Calculated properties

ordered ZrSn0.5Si0.5O4 (space group I-4m2), +2% (001) biaxial strain
functional: PBEsol
mean electron mass: 0.72 electron masses

InGaAl2O6 (space group R3)
functional: r2SCAN
mean electron mass: 0.30 electron masses

ordered Sn0.5Ge0.25Si0.25O2 (space group Pm), +1.5% biaxial strain parallel to (001), zero out-of-plane strain
functional: revTPSS
mean electron mass: 0.21 electron masses

K5PH2 (space group P4/mmm)
functional: PBE+D3
remark: doubtful
mean electron mass: 0.94 electron masses

ordered In0.5Ga0.5S0.5Se0.5 (space group Pm), uniaxial [100] strain of +1.5%, laterally clamped
functional: PBE+D3(BJ)
mean electron mass: 0.11 electron masses

ordered Sc0.625Al0.375N (space group Pm)
functional: vdW-DF-C09
remark: doubtful
mean electron mass: 0.30 electron masses

orthorhombic lanthanum tantalate, -1.5% (001) biaxial strain
functional: PBE
remark: doubtful
mean electron mass: 1.31 electron masses

ordered Ga0.75Al0.25N (space group Pm), -1.2% [010] uniaxial strain
functional: PBEsol
mean electron mass: 0.21 electron masses

ordered Hf0.25Ti0.75O2 (space group C222), -1.2% [010] uniaxial strain
functional: PBE
mean electron mass: 0.64 electron masses

TiSnS4 (space group P3m1)
functional: LDA
remark: doubtful: the gap is so narrow that the bands may be inverted
mean electron mass: 0.72 electron masses

Ta2O5 (tantalum(V) oxide) (space group Cm)
functional: LAK
mean electron mass: 2.55 electron masses

ordered In0.5Ga0.5S (space group P-6m2)
functional: PBEsol+D3(BJ)
mean electron mass: 0.15 electron masses

MgLaYO4 (space group I4mm)
functional: LDA
mean electron mass: 0.52 electron masses

ordered NaTa0.5Nb0.5O3 (space group R3), -2% (0001) biaxial strain
functional: PBE
remark: doubtful
mean electron mass: 2.56 electron masses

cubic perovskite magnesium zirconate
functional: PBE
mean electron mass: 0.24 electron masses

MnS (manganese monosulfide) (space group R-3m), +2.4% (0001) biaxial strain
functional: PBEsol
mean electron mass: 0.77 electron masses

SrAl2HfO6 (space group R32), under an applied pressure of 8 GPa
functional: r2SCAN
mean electron mass: 0.80 electron masses

Sr2HfSnO6 (space group P4/mmm)
functional: PBEsol
mean electron mass: 0.32 electron masses

Pb6SSe2Te3 (space group C2/m), +1.2% biaxial strain in the (001) plane
functional: PBEsol
mean electron mass: 0.12 electron masses

ordered Ba0.5Sr0.5TiO3 (space group Fm-3m), -3% [111] uniaxial strain
functional: PBEsol
mean electron mass: 0.53 electron masses

YAlO3 (space group R32), -3% uniaxial strain along [0001], other dimensions held
functional: PBEsol
mean electron mass: 0.50 electron masses

ordered AlAs0.5Sb0.5 (space group R3m)
functional: LDA
mean electron mass: 0.10 electron masses

ordered Cd0.5Zn0.5Te (space group P3m1)
functional: r2SCAN
mean electron mass: 0.11 electron masses

GeSi5C6 (space group P3m1)
functional: PBEsol
mean electron mass: 0.46 electron masses

SrIn2P2 (space group P63/mmc)
functional: PBE
mean electron mass: 0.07 electron masses

Hf2TiSiO8 (space group I-4m2)
functional: LAK
mean electron mass: 1.77 electron masses

HfGe2SiO8 (space group Pm)
functional: r2SCAN
mean electron mass: 0.47 electron masses

MgSnO2 (space group P4mm), under an applied pressure of 6 GPa
functional: r²SCAN+D3(BJ)
mean electron mass: 1.18 electron masses

cubic potassium hexabromotellurate
functional: GLLB-SC
mean electron mass: 0.44 electron masses

MgTiGeO5 (space group Amm2), +1.2% (010) biaxial strain
functional: r²SCAN+rVV10
mean electron mass: 1.08 electron masses

Sc2Se3 (scandium(III) selenide) (space group Pnma), +2% biaxial strain parallel to (100), zero out-of-plane strain
functional: revTPSS
mean electron mass: 0.76 electron masses

CdSiCS (space group P3m1), -1% uniaxial strain along [0001]
functional: PBE
mean electron mass: 0.32 electron masses